Simulation summary

DFT-r2SCAN run on Li2PuSbS4 (space group P2/m) finished: Li–S nearest-neighbor distance = 2.73 Å, Sb–S nearest-neighbor distance = 2.76 Å, Pu–S nearest-neighbor distance = 2.79 Å
DFT-r2SCAN run on hexagonal La(OH)3 finished: in-plane (ab) electron effective mass = 0.69 m_0, me* along c = 0.58 m_0
r²SCAN+U run on CoPO4 (space group Pna2_1, No. 33) finished: 3d orbital population per Co atom (occupied states) = 6.8, band center ε_3d − E_VBM of occupied Co states = -4.24 eV, 3p orbital population per P atom (occupied states) = 1.0, band center ε_3p − E_VBM of occupied P states = -4.95 eV, 2p orbital population per O atom (occupied states) = 5.1, band center ε_2p − E_VBM of occupied O states = -2.76 eV
r²SCAN+rVV10 run on KRaVS4 (space group P2_1/m, No. 11) finished: hole eff. mass (b direction) = 0.71 m_0, effective hole mass along a direction 13° from the a axis = 2.8 m_0, hole effective mass mh* at 13° from the (001) normal = 14 m_0